With r2SCAN, we obtain for Sr₂Au₃In in No. 69 a resistivity times mean free path along worst axis of 22.3 ×10⁻¹⁶ Ω m².
With r2SCAN+rVV10, we obtain for Rb₂AcPuS₄ in No. 10 a volume of 30 Å³/atom.
Calculations on RaAsF in No. 63 with r2SCAN+rVV10 yield a states at the Fermi level of 0.18 per eV per atom.
With r2SCAN+rVV10, we obtain for ZnAs₂F₈ in No. 15 a mean Bader charge (Zn) of 1.54 e, a mean Bader charge (As) of 2.10 e and a mean Bader charge (F) of -0.72 e.
With r2SCAN, we obtain for Ba₂PtAuIn₄ in No. 38 an electrons per atom (filled shells, Ba 5p) of 6.0, a band centre from the Fermi level (filled shells, Ba 5p) of -14.00 eV, an electrons per atom (filled shells, Pt 5d) of 9.1, a band centre from the Fermi level (filled shells, Pt 5d) of -3.12 eV, an electrons per atom (filled shells, Au 5d) of 9.6 and a band centre from the Fermi level (filled shells, Au 5d) of -4.96 eV.
With r2SCAN with spin–orbit coupling, we obtain for Rb4MgU3O12 in Im-3m a valence spin splitting of 0.00 meV, a valence spin splitting coefficient α of 0.00 eV Å, a conduction spin splitting of 0.00 meV and a conduction spin splitting coefficient α of 0.00 eV Å.
With r2SCAN+rVV10, we obtain for BaMo6Te6 in P-6 a mean Bader basin volume (Ba) of 27.1 Å³, a mean Bader basin volume (Mo) of 15.3 Å³ and a mean Bader basin volume (Te) of 38.4 Å³.
Calculations on RhIrP6 in C2/m with HSE06 yield a theoretical band gap of 0.2 eV.
Calculations on antimonselite (Sb₂Se₃) with r2SCAN+rVV10 yield an energy of formation of -0.2 eV/atom. In the lab, Sb2Se3 (Pnma) shows a formation enthalpy of -30.5 kcal/mol (298 K, high-temperature calorimetry).
Calculations on CaNiCN in No. 129 with r2SCAN yield a shear modulus of 77.7 GPa, a Young's modulus of 200 GPa, a Poisson ratio of 0.29, a density of 4.71 g/cm³, a hydrostatic bulk modulus of 155 GPa and a universal anisotropy index of 1.4.
Calculations on CaNiGa₃ in No. 107 with r2SCAN yield a plasma frequency of 5.86 eV, a rms Fermi velocity of 7.26 ×10⁵ m/s, a resistivity times mean free path of 10.9 ×10⁻¹⁶ Ω m², a lowest plasma frequency of 5.73 eV, a highest plasma frequency of 5.92 eV and a resistivity times mean free path along best axis of 10.3 ×10⁻¹⁶ Ω m².
With r2SCAN, we obtain for RbTlGeO₂S in No. 2 a nearest neighbours (Ge–O) of 1.72 Å, a nearest neighbours (Ge–S) of 2.16 Å, a nearest neighbours (Tl–O) of 2.55 Å and a nearest neighbours (Rb–O) of 2.95 Å.